Calculated properties

According to derived from HSE06, and from the study of doping limits (r2SCAN, against HSE06's band edges), zinc-blende Ge<sub>0.5</sub>Si<sub>0.5</sub> has an energy difference between the n-type and p-type doping limits of 3.28 eV.